{"formula": "Fe2CoNiB2", "sg": "Fmm2", "case": "(110) facet, film thickness 3.6 Å", "xc": "DFT-PBEsol", "mean density of states in a window of roughly ±0.2 eV centred on E_F [states/eV per atom]": 0.846, "spin polarisation near the Fermi level [%]": -48.37, "largest local magnetic moment (spin contribution) [Bohr magnetons]": 2.370}
{"formula": "PdNiGe2", "sg": "Pmn21", "case": "(100) surface, 7.0 Å film", "xc": "DFT-PBE", "mean density of states in a window of roughly ±0.2 eV centred on E_F [states/eV per atom]": 0.463}
{"formula": "Co3Au", "sg": "Pm-3m", "case": "(111) surface, 6.3 Å film", "xc": "DFT-PBE", "mean density of states in a window of roughly ±0.2 eV centred on E_F [states/eV per atom]": 0.841, "largest local magnetic moment (spin contribution) [Bohr magnetons]": 1.750}
{"formula": "gamma-TiAl", "case": "(110) facet, film thickness 6.0 Å", "xc": "DFT-PBE", "mean density of states in a window of roughly ±0.2 eV centred on E_F [states/eV per atom]": 1.259}
{"formula": "MgIr2Si", "sg": "Fm-3m", "xc": "DFT-PBEsol", "mean density of states in a window of roughly ±0.2 eV centred on E_F [states/eV per atom]": 0.391, "average Fermi velocity [10⁵ m/s]": 3.211}
{"formula": "TiSeTe", "sg": "P3m1", "case": "nanosheet, layer count 1", "xc": "PBE+rVV10L", "mean density of states in a window of roughly ±0.2 eV centred on E_F [states/eV per atom]": 0.452}
{"formula": "δ-Ni3Sb", "xc": "LDA (VWN)", "mean density of states in a window of roughly ±0.2 eV centred on E_F [states/eV per atom]": 0.780}
{"formula": "L12 Fe3Pt", "sg": "Pm-3m", "case": "(111) surface, 6.4 Å film", "xc": "DFT-PBEsol", "mean density of states in a window of roughly ±0.2 eV centred on E_F [states/eV per atom]": 1.330, "spin polarisation near the Fermi level [%]": -60.32, "largest local magnetic moment (spin contribution) [Bohr magnetons]": 2.767}
{"formula": "InBi", "sg": "P4/nmm", "case": "(100) surface, 12.4 Å film", "xc": "WC", "remark": "doubtful", "mean density of states in a window of roughly ±0.2 eV centred on E_F [states/eV per atom]": 0.573}
{"formula": "SnCuO2", "sg": "P4mm", "xc": "PBE+D3(BJ)", "mean density of states in a window of roughly ±0.2 eV centred on E_F [states/eV per atom]": 0.433, "average Fermi velocity [10⁵ m/s]": 3.305}
{"formula": "ordered PtGe0.5Si0.5", "sg": "Pmc2_1", "case": "(010) facet, film thickness 6.0 Å", "xc": "DFT-PBEsol", "mean density of states in a window of roughly ±0.2 eV centred on E_F [states/eV per atom]": 0.551}
{"formula": "hexagonal WN", "sg": "P-6m2", "case": "(11-20) facet, film thickness 7.2 Å", "xc": "r2SCAN+rVV10", "mean density of states in a window of roughly ±0.2 eV centred on E_F [states/eV per atom]": 0.546}